Simulation summary

We ran LAK on r²SCAN geometries on an O atom (bonded to 1 Ga and 2 Zn at 1.83 to 1.98 Å) in amorphous InGaZnO4 of low density (5.53 g/cm³) (defect-free, quenched sample 3) (remark: such values missed their lab check; a learned potential made the glass) and found that its ¹⁷O C_Q is -4.24 MHz.

We ran r2SCAN on an O atom (bonded to 1 In and 3 Zn; 3.07 Å from the defect) at an O vacancy holding one H (charge +1; as H on metal; the missing O was bonded to 4 Zn; nearest metals Zn at 1.9 Å, Zn at 2.1 Å, Zn at 2.4 Å, Zn at 2.8 Å and Zn at 2.9 Å) in amorphous In-Ga-Zn oxide (In:Ga:Zn = 1:1:4) (remark: such values missed their lab check; a learned potential made the glass) and found that its ¹⁷O C_Q is -2.95 MHz and its EFG tensor asymmetry is 0.68.

We ran LAK on r²SCAN geometries on an O atom (bonded to 3 In and 1 Zn; 2.76 Å from the defect) at interstitial H (charge -1; as H on metal; nearest metals In at 1.7 Å, Ga at 1.9 Å, Zn at 2.9 Å, Ga at 3.0 Å and Ga at 3.2 Å) in amorphous In-Ga-Zn oxide (In:Ga:Zn = 3:1:2) (remark: such values missed their lab check; a learned potential made the glass; usually not the lowest form at this charge) and found that its ¹⁷O C_Q is 3.84 MHz.

We ran HSE06 on r²SCAN geometries on an O atom (bonded to 3 In and 1 Ga; 2.50 Å from the defect) at an O vacancy holding two H (charge 0; as two H on metals; the missing O was bonded to 3 In; nearest metals In at 2.0 Å, In at 2.2 Å, In at 2.3 Å, Ga at 3.0 Å and Zn at 3.1 Å) in In-Ga-Zn oxide (amorphous, 4:2:3 metal atomic ratio) (remark: such values missed their lab check; a learned potential made the glass) and found that its ¹⁷O C_Q is -3.02 MHz.